Relaxed structures from a DFT study of Mn on Si's site at the perfect screw dislocation in Si (Fd-3m)

They can include metastable forms and reference structures, such as a clean host or a free molecule. Learned potentials proposed many of the starting structures, and made any amorphous part.

The defect in the dipole's cell (MnSi575, net moment 3 μB), relaxed in r2SCAN:
576
Lattice="20.3435 -18.8596 1.9249 19.8426 18.8596 -1.9245 0 0 15.3992" pbc="T T T"
Si 28.891 9.813 -0.947
Si 13.278 8.977 -0.692
Si 26.659 9.066 -0.72
Si 13.277 6.619 -0.629
Si 15.5 9.777 -0.551
Si 24.41 13.006 -0.567
Si 17.764 5.878 -0.461
Si 24.441 5.924 -0.524
Si 19.972 9.039 -0.488
Si 22.195 9.843 -0.529
Si 15.494 12.135 -0.513
Si 22.186 12.201 -0.476
Si 19.983 6.682 -0.448
Si 17.714 12.935 -0.437
Si 17.793 3.523 -0.323
Si 17.687 15.29 -0.298
Si 19.902 16.104 -0.281
Si 13.571 -0.452 0.045
Si 15.736 0.365 -0.033
Si 39.045 0.378 0.028
Si 19.848 18.456 -0.032
Si 5.596 0.439 0.083
Si 28.796 0.497 0.296
Si 13.505 -2.811 0.356
Si 26.767 -2.717 0.415
Si 5.488 2.784 0.358
Si 34.526 3.466 0.402
Si 32.31 2.639 0.528
Si 11.319 -3.702 0.643
Si 7.719 3.508 0.604
Si 11.306 -6.021 0.72
Si 7.711 5.883 0.696
Si 29.12 -6.712 0.799
Si 30.019 6.663 0.859
Si 30.023 9.024 0.929
Si 9.055 -6.688 1.049
Si 9.925 6.655 1.041
Si 9.923 9.02 0.955
Si 31.329 -5.945 1.154
Si 27.776 5.976 1.19
Si 12.152 9.781 1.189
Si 25.547 9.846 1.249
Si 31.151 -3.604 1.299
Si 12.205 2.68 1.345
Si 27.773 3.646 1.274
Si 14.408 5.851 1.342
Si 25.544 12.211 1.308
Si 6.761 -2.666 1.382
Si 16.632 6.649 1.438
Si 23.327 6.705 1.411
Si 16.623 9.006 1.391
Si 23.319 9.063 1.379
Si 18.844 9.807 1.436
Si 14.369 12.922 1.398
Si 4.541 -3.49 1.507
Si 25.575 2.785 1.534
Si 14.425 3.491 1.488
Si 21.106 5.902 1.484
Si 18.834 12.163 1.482
Si 21.052 12.967 1.472
Si 33.43 -2.825 1.602
Si 10.286 -0.549 1.601
Si 18.919 2.736 1.636
Si 21.131 3.546 1.615
Si 21.021 15.321 1.614
Si 25.512 0.429 1.842
Si 33.424 -0.474 1.863
Si 16.784 -0.43 1.95
Si 23.346 -0.387 1.909
Si 35.664 0.344 1.942
Si 2.196 0.415 1.913
Si 12.405 0.355 1.879
Si 18.991 0.385 1.899
Si 6.675 -0.341 2.03
Si 19.153 -16.128 2.191
Si 21.365 -15.313 2.206
Si 21.288 -3.541 2.197
Si 16.834 -2.784 2.179
Si 23.506 -2.73 2.23
Si 21.345 -12.958 2.332
Si 19.088 -6.701 2.33
Si 21.308 -5.896 2.335
Si 14.621 -3.589 2.286
Si 27.992 -3.541 2.311
Si 35.648 2.695 2.281
Si 4.365 3.577 2.283
Si 16.882 -12.223 2.377
Si 23.563 -12.157 2.403
Si 16.875 -9.864 2.424
Si 23.558 -9.801 2.429
Si 19.097 -9.059 2.377
Si 14.631 -5.944 2.417
Si 14.659 -13.029 2.472
Si 25.768 -6.653 2.48
Si 10.153 -2.773 2.51
Si 12.414 -9.092 2.627
Si 25.777 -9.001 2.559
Si 12.416 -6.743 2.631
Si 27.994 -5.88 2.644
Si 31.169 3.47 2.575
Si 8.815 2.868 2.651
Si 31.155 5.838 2.709
Si 28.868 0.454 2.854
Si 8.71 0.562 2.929
Si 28.894 9.825 2.907
Si 7.934 -5.869 3.04
Si 11.059 5.853 3.034
Si 32.49 -6.721 3.102
Si 28.944 2.796 3.105
Si 7.945 -3.499 3.157
Mn 30.036 -2.612 3.234
Si 11.062 3.486 3.177
Si 13.281 6.644 3.224
Si 26.669 6.705 3.166
Si 13.273 9.009 3.158
Si 26.665 9.065 3.151
Si 24.444 5.926 3.332
Si 15.5 9.788 3.298
Si 22.191 9.837 3.318
Si 15.49 12.145 3.333
Si 24.407 12.997 3.271
Si 17.757 5.871 3.386
Si 19.978 6.677 3.398
Si 19.969 9.034 3.358
Si 22.184 12.194 3.369
Si 17.711 12.944 3.414
Si 34.683 -3.58 3.467
Si 3.39 -2.72 3.489
Si 15.565 2.7 3.469
Si 17.782 3.514 3.522
Si 24.465 3.571 3.457
Si 36.905 -2.783 3.562
Si 22.253 2.763 3.56
Si 17.681 15.3 3.551
Si 19.896 16.108 3.572
Si 26.79 -0.355 3.703
Si 3.241 -0.379 3.827
Si 36.868 -0.429 3.804
Si 15.607 0.357 3.824
Si 22.301 0.412 3.823
Si 39.078 0.385 3.846
Si 19.83 18.458 3.84
Si 13.381 -0.459 3.926
Si 20.109 -0.403 3.851
Si 5.407 0.436 3.901
Si 32.498 0.382 3.926
Si 22.497 -16.093 4.104
Si 18.025 -15.352 4.148
Si 17.956 -3.57 4.117
Si 20.169 -2.756 4.09
Si 17.974 -5.924 4.249
Si 24.718 -3.498 4.188
Si 13.49 -2.803 4.204
Si 5.476 2.796 4.208
Si 18.006 -12.992 4.281
Si 24.693 -12.927 4.33
Si 20.227 -12.183 4.267
Si 20.223 -9.824 4.303
Si 22.446 -9.018 4.34
Si 15.756 -6.727 4.329
Si 22.443 -6.657 4.282
Si 26.991 -2.684 4.254
Si 34.533 3.501 4.269
Si 13.541 -12.245 4.444
Si 15.758 -9.084 4.364
Si 24.672 -5.856 4.37
Si 30.431 -0.525 4.415
Si 32.315 2.705 4.425
Si 26.917 -12.14 4.497
Si 13.539 -9.891 4.504
Si 26.919 -9.781 4.503
Si 11.258 -3.527 4.457
Si 7.66 3.689 4.489
Si 29.154 -6.635 4.648
Si 11.265 -5.902 4.556
Si 7.674 6.01 4.559
Si 29.147 -9.006 4.739
Si 30.024 6.646 4.699
Si 9.929 9.047 4.798
Si 30.021 9.011 4.771
Si 9.05 -6.67 4.906
Si 9.924 6.683 4.88
Si 31.383 -5.869 4.966
Si 27.813 5.865 5.038
Si 12.149 9.824 5.04
Si 31.449 -3.495 5.063
Si 27.832 3.483 5.137
Si 25.532 9.868 5.093
Si 6.769 -2.697 5.201
Si 12.215 2.65 5.221
Si 14.408 5.837 5.186
Si 16.624 9.004 5.237
Si 23.313 9.064 5.229
Si 25.529 12.222 5.16
Si 4.547 -3.505 5.344
Si 14.433 3.473 5.34
Si 21.099 5.905 5.332
Si 16.631 6.644 5.287
Si 23.318 6.706 5.259
Si 18.847 9.807 5.283
Si 18.838 12.164 5.327
Si 14.375 12.931 5.253
Si 21.059 12.971 5.319
Si 33.645 -2.768 5.43
Si 25.595 2.774 5.378
Si 8.69 0.533 5.45
Si 18.91 2.737 5.479
Si 21.123 3.55 5.459
Si 21.033 15.327 5.459
Si 6.572 -0.373 5.734
Si 23.481 -0.378 5.747
Si 33.692 -0.415 5.746
Si 18.971 0.385 5.721
Si 25.71 0.429 5.652
Si 16.781 -0.434 5.75
Si 2.195 0.414 5.811
Si 35.853 0.386 5.797
Si 12.301 0.324 5.872
Si 19.167 -16.124 6.033
Si 21.38 -15.314 6.05
Si 21.322 -3.531 6.032
Si 16.827 -2.785 6.016
Si 14.616 -3.595 6.129
Si 23.556 -2.723 6.063
Si 35.691 2.722 6.125
Si 4.36 3.574 6.138
Si 21.358 -12.957 6.179
Si 16.89 -12.206 6.23
Si 19.104 -9.047 6.228
Si 19.098 -6.691 6.182
Si 21.319 -5.886 6.184
Si 14.67 -13.004 6.334
Si 23.577 -12.152 6.252
Si 16.883 -9.85 6.275
Si 23.572 -9.795 6.279
Si 25.798 -6.647 6.337
Si 14.631 -5.949 6.257
Si 12.408 -9.091 6.448
Si 25.799 -9.01 6.407
Si 12.408 -6.734 6.432
Si 28.061 -3.489 6.37
Si 8.823 2.757 6.355
Si 28.024 -5.855 6.518
Si 10.16 -2.883 6.503
Si 31.133 3.488 6.465
Si 31.141 5.856 6.571
Si 28.891 9.812 6.749
Si 10.267 -0.577 6.778
Si 30.394 -0.538 6.845
Si 7.916 -5.864 6.898
Si 11.042 5.854 6.871
Si 32.483 -6.664 6.958
Si 7.912 -3.499 7.036
Si 30.296 -2.858 6.972
Si 11.031 3.484 6.995
Si 26.659 6.715 6.962
Si 13.276 8.989 6.986
Si 26.658 9.066 6.97
Si 28.923 2.764 7.105
Si 13.276 6.628 7.058
Si 15.5 9.779 7.145
Si 24.408 13.005 7.132
Si 17.763 5.879 7.237
Si 24.443 5.92 7.17
Si 19.982 6.683 7.25
Si 19.971 9.04 7.21
Si 22.194 9.843 7.17
Si 15.496 12.137 7.181
Si 22.184 12.202 7.223
Si 34.729 -3.577 7.344
Si 3.409 -2.723 7.331
Si 15.582 2.708 7.326
Si 24.46 3.564 7.295
Si 17.717 12.936 7.262
Si 36.932 -2.774 7.437
Si 22.246 2.762 7.396
Si 17.793 3.524 7.374
Si 17.705 15.29 7.409
Si 19.914 16.104 7.424
Si 22.295 0.408 7.62
Si 32.443 0.352 7.642
Si 13.57 -0.453 7.743
Si 3.37 -0.379 7.685
Si 20.087 -0.404 7.673
Si 26.677 -0.368 7.708
Si 36.885 -0.425 7.708
Si 15.735 0.365 7.663
Si 39.072 0.39 7.725
Si 19.855 18.456 7.67
Si 5.595 0.439 7.781
Si 20.173 -2.755 7.921
Si 22.491 -16.092 7.964
Si 18.055 -15.327 7.994
Si 17.955 -3.563 7.956
Si 18.023 -12.975 8.128
Si 20.24 -12.174 8.112
Si 22.443 -6.661 8.132
Si 17.968 -5.919 8.096
Si 24.659 -3.503 8.063
Si 13.502 -2.812 8.052
Si 28.773 0.566 8.07
Si 5.487 2.783 8.056
Si 34.54 3.487 8.108
Si 24.693 -12.93 8.189
Si 20.229 -9.819 8.15
Si 15.755 -9.079 8.215
Si 22.449 -9.017 8.187
Si 15.748 -6.722 8.179
Si 24.666 -5.861 8.218
Si 26.881 -2.695 8.191
Si 32.324 2.673 8.247
Si 13.53 -12.225 8.298
Si 11.317 -3.703 8.34
Si 7.719 3.507 8.302
Si 26.908 -12.128 8.395
Si 13.527 -9.862 8.353
Si 26.912 -9.777 8.382
Si 11.305 -6.022 8.418
Si 7.712 5.881 8.393
Si 29.15 -6.665 8.515
Si 29.146 -9.03 8.6
Si 30.017 6.674 8.559
Si 30.023 9.032 8.628
Si 9.054 -6.688 8.746
Si 9.926 6.652 8.738
Si 9.925 9.015 8.653
Si 31.364 -5.898 8.876
Si 27.764 6.011 8.883
Si 12.161 9.757 8.881
Si 25.547 9.844 8.944
Si 31.365 -3.531 9.003
Si 12.204 2.68 9.041
Si 27.753 3.695 8.966
Si 14.406 5.853 9.033
Si 25.544 12.209 9.006
Si 6.757 -2.668 9.083
Si 16.63 6.649 9.136
Si 23.327 6.704 9.106
Si 16.62 9.007 9.09
Si 23.318 9.062 9.076
Si 18.843 9.807 9.136
Si 14.377 12.912 9.101
Si 4.536 -3.491 9.209
Si 25.57 2.795 9.232
Si 14.424 3.492 9.182
Si 21.106 5.902 9.181
Si 18.829 12.163 9.184
Si 21.049 12.966 9.174
Si 33.591 -2.797 9.266
Si 10.285 -0.55 9.3
Si 18.918 2.736 9.332
Si 21.131 3.545 9.309
Si 21.017 15.319 9.325
Si 25.498 0.435 9.535
Si 33.505 -0.454 9.568
Si 16.783 -0.429 9.646
Si 23.334 -0.381 9.607
Si 2.2 0.414 9.615
Si 12.405 0.355 9.576
Si 18.991 0.385 9.593
Si 35.721 0.365 9.642
Si 6.672 -0.343 9.73
Si 19.166 -16.118 9.89
Si 21.375 -15.304 9.905
Si 21.28 -3.54 9.886
Si 16.834 -2.783 9.868
Si 23.49 -2.725 9.92
Si 21.352 -12.95 10.031
Si 19.089 -6.699 10.027
Si 21.307 -5.894 10.031
Si 14.621 -3.588 9.98
Si 35.665 2.709 9.982
Si 4.363 3.571 9.983
Si 16.89 -12.213 10.077
Si 23.57 -12.148 10.102
Si 16.879 -9.856 10.123
Si 23.568 -9.79 10.129
Si 19.1 -9.054 10.075
Si 14.632 -5.942 10.115
Si 14.667 -13.013 10.174
Si 25.79 -6.628 10.191
Si 28.043 -3.493 10.241
Si 10.153 -2.774 10.209
Si 12.415 -9.088 10.326
Si 25.787 -8.984 10.262
Si 12.417 -6.74 10.33
Si 8.813 2.864 10.349
Si 31.158 3.491 10.283
Si 28.026 -5.861 10.374
Si 31.155 5.854 10.411
Si 8.708 0.559 10.629
Si 28.788 0.58 10.556
Si 28.893 9.829 10.608
Si 7.933 -5.869 10.739
Si 11.059 5.845 10.731
Si 32.509 -6.755 10.795
Si 28.907 2.884 10.812
Si 7.945 -3.5 10.856
Si 30.241 -2.768 10.923
Si 11.062 3.48 10.875
Si 13.284 6.631 10.922
Si 26.663 6.717 10.87
Si 13.276 8.99 10.857
Si 26.663 9.074 10.853
Si 24.44 5.932 11.032
Si 15.499 9.783 11.003
Si 22.192 9.834 11.017
Si 15.485 12.141 11.043
Si 24.407 12.993 10.972
Si 17.757 5.87 11.084
Si 19.978 6.675 11.096
Si 19.969 9.032 11.057
Si 22.184 12.192 11.07
Si 17.705 12.94 11.12
Si 34.71 -3.594 11.18
Si 3.386 -2.724 11.196
Si 15.564 2.703 11.167
Si 17.782 3.513 11.22
Si 24.457 3.578 11.154
Si 36.921 -2.787 11.274
Si 22.246 2.768 11.258
Si 17.661 15.295 11.275
Si 19.882 16.103 11.287
Si 26.752 -0.336 11.416
Si 3.238 -0.383 11.531
Si 20.099 -0.401 11.548
Si 36.883 -0.433 11.512
Si 15.607 0.359 11.521
Si 22.289 0.418 11.52
Si 13.382 -0.458 11.624
Si 5.404 0.431 11.603
Si 32.499 0.358 11.593
Si 39.087 0.383 11.552
Si 19.824 18.453 11.55
Si 22.498 -16.096 11.804
Si 18.039 -15.342 11.849
Si 17.944 -3.569 11.81
Si 20.151 -2.754 11.777
Si 30.377 -0.551 11.85
Si 17.971 -5.924 11.946
Si 24.623 -3.493 11.905
Si 13.493 -2.802 11.901
Si 5.472 2.79 11.909
Si 18.011 -12.986 11.981
Si 24.689 -12.935 12.029
Si 20.231 -12.18 11.966
Si 20.221 -9.824 12.002
Si 22.442 -9.021 12.039
Si 15.754 -6.726 12.027
Si 22.433 -6.662 11.981
Si 26.839 -2.671 12.007
Si 34.523 3.488 11.966
Si 13.542 -12.238 12.144
Si 15.758 -9.082 12.064
Si 24.653 -5.855 12.068
Si 32.301 2.683 12.113
Si 26.911 -12.155 12.196
Si 13.54 -9.886 12.205
Si 26.909 -9.801 12.203
Si 11.26 -3.526 12.156
Si 7.657 3.679 12.189
Si 11.266 -5.9 12.255
Si 7.668 5.997 12.259
Si 29.137 -9.05 12.446
Si 29.14 -6.693 12.363
Si 30.021 6.654 12.402
Si 9.926 9.013 12.501
Si 30.02 9.016 12.473
Si 9.05 -6.667 12.606
Si 9.921 6.658 12.582
Si 31.391 -6.029 12.697
Si 31.397 -3.712 12.777
Si 27.805 5.887 12.75
Si 12.153 9.766 12.755
Si 25.533 9.867 12.799
Si 6.771 -2.699 12.902
Si 12.215 2.649 12.922
Si 27.813 3.514 12.855
Si 14.408 5.836 12.89
Si 16.624 9.001 12.94
Si 23.313 9.064 12.93
Si 25.53 12.222 12.863
Si 4.55 -3.508 13.046
Si 14.434 3.472 13.042
Si 21.098 5.906 13.033
Si 16.632 6.642 12.988
Si 23.317 6.707 12.962
Si 18.847 9.804 12.984
Si 18.838 12.162 13.029
Si 14.358 12.916 12.966
Si 21.059 12.969 13.019
Si 33.576 -2.818 13.105
Si 25.58 2.79 13.082
Si 8.691 0.53 13.151
Si 18.909 2.738 13.18
Si 21.121 3.551 13.161
Si 21.033 15.326 13.162
Si 33.657 -0.46 13.424
Si 6.572 -0.375 13.435
Si 18.969 0.385 13.423
Si 25.68 0.447 13.359
Si 16.779 -0.432 13.451
Si 23.455 -0.372 13.45
Si 2.19 0.408 13.516
Si 35.823 0.356 13.491
Si 12.302 0.323 13.572
Si 19.169 -16.127 13.735
Si 21.263 -3.535 13.732
Si 16.827 -2.783 13.717
Si 21.379 -15.318 13.751
Si 14.616 -3.593 13.83
Si 23.467 -2.719 13.761
Si 35.676 2.698 13.82
Si 4.355 3.565 13.839
Si 21.354 -12.962 13.879
Si 16.885 -12.213 13.93
Si 19.097 -9.053 13.927
Si 19.087 -6.697 13.881
Si 21.304 -5.891 13.882
Si 14.663 -13.014 14.033
Si 23.572 -12.161 13.951
Si 16.877 -9.856 13.975
Si 23.561 -9.806 13.977
Si 25.775 -6.666 14.029
Si 14.632 -5.948 13.957
Si 27.982 -3.513 14.028
Si 12.408 -9.089 14.149
Si 25.787 -9.027 14.104
Si 12.408 -6.731 14.133
Si 8.823 2.754 14.057
Si 27.996 -5.881 14.209
Si 10.164 -2.884 14.203
Si 31.126 3.476 14.154
Si 31.137 5.847 14.266
Si 30.362 -0.609 14.364
Si 10.268 -0.578 14.478
Si 7.917 -5.864 14.599
Si 30.221 -2.92 14.606
Si 11.042 5.848 14.577
Si 32.489 -6.744 14.683
Si 7.916 -3.499 14.736
Si 11.031 3.479 14.699
Si 26.66 6.714 14.68
Si 28.923 2.734 14.794
Si 3.41 -2.724 15.032
Si 15.582 2.708 15.029
Si 24.456 3.569 15.004
Si 34.626 -3.592 15.066
Si 22.243 2.765 15.102
Si 36.861 -2.789 15.151
Si 32.383 0.308 15.294
Si 22.289 0.412 15.33
Si 3.371 -0.38 15.387
Si 20.082 -0.403 15.378
Si 26.66 -0.373 15.397
Si 36.849 -0.439 15.413
Si 20.158 -2.754 15.637
Si 22.486 -16.098 15.666
Si 18.042 -15.343 15.692
Si 17.945 -3.564 15.665
Si 24.574 -3.527 15.726
Si 18.013 -12.989 15.827
Si 20.23 -12.185 15.812
Si 20.218 -9.83 15.85
Si 22.423 -6.676 15.829
Si 17.965 -5.921 15.798
Si 24.685 -12.94 15.889
Si 15.752 -9.083 15.915
Si 22.437 -9.03 15.886
Si 15.746 -6.725 15.88
Si 24.641 -5.88 15.909
Si 13.526 -12.232 15.997
Si 26.9 -12.144 16.094
Si 13.524 -9.867 16.053
Si 26.897 -9.798 16.079
Si 29.132 -9.064 16.294
